Simulation summary

* InAlO3 in P6_3/mmc, gap: G0W0, wavelength: 589, thickness: 500: r2SCAN with independent particles and G0W0's gap, at 589 nm index of refraction at λ = 589 nm (if hν is below the direct bandgap) 1.82, optical birefringence at λ = 589 nm (provided ħω is below the direct bandgap) 0.043
* breyite (CaSiO3) in P-1, gap: HSE06, wavelength: 589, thickness: 500: r2SCAN with independent particles and HSE06's gap, at 589 nm index of refraction at λ = 589 nm (if hν is below the direct bandgap) 1.67, optical birefringence at λ = 589 nm (provided ħω is below the direct bandgap) 0.007
* pyrochlore lutetium stannate, gap: G0W0, wavelength: 589, thickness: 500: r2SCAN with independent particles and G0W0's gap, at 589 nm index of refraction at λ = 589 nm (if hν is below the direct bandgap) 1.95, optical birefringence at λ = 589 nm (provided ħω is below the direct bandgap) 0.000
* FeAlF5 in Immm, gap: HSE06, wavelength: 589, thickness: 500: r2SCAN+U with independent particles and HSE06's gap, at 589 nm index of refraction at λ = 589 nm (if hν is below the direct bandgap) 1.44, optical birefringence at λ = 589 nm (provided ħω is below the direct bandgap) 0.002
* stetindite (cerium(IV) orthosilicate), gap: HSE06, wavelength: 589, thickness: 500: r2SCAN with independent particles and HSE06's gap, at 589 nm index of refraction at λ = 589 nm (if hν is below the direct bandgap) 2.19, optical birefringence at λ = 589 nm (provided ħω is below the direct bandgap) 0.046
* SrV2O5 in Pmmn, gap: HSE06, wavelength: 589, thickness: 500: r2SCAN+U with independent particles and HSE06's gap, at 589 nm index of refraction at λ = 589 nm (if hν is below the direct bandgap) 2.03, optical birefringence at λ = 589 nm (provided ħω is below the direct bandgap) 0.135